DFT results

Within HSE06 hybrid DFT, a 2D sheet of orthorhombic GeTe (space group Ibam, orthorhombic) (1-layer) is found to have a theoretical band-gap energy of 0.53 eV. Experimentally, bulk GeTe (amorphous) has an optical gap of 0.7 eV (amorphous).